At the r2SCAN+rVV10 level, YHf2O5Cl (space group P2_1/c) shows a shear modulus of 58 GPa and a Young's modulus of 141 GPa.